With HSE06, we obtain for Si_Pb in tetragonal PbTiO₃ (space group P4mm, no. 99) (remark: a lower state may be missing) a ZPL position for hole capture by a center of charge +1 of 2.54 eV, a Franck-Condon shift dFC for capture of a hole by a center of charge +1 of 1.83 eV, an average phonon energy for hole capture in charge state +1 of 60 meV, a Huang–Rhys factor (lower bound) for hole capture in the +1 charge state of 30.7 and a classical barrier ΔEb for non-radiative hole capture in the +1 charge state of 0.07 eV.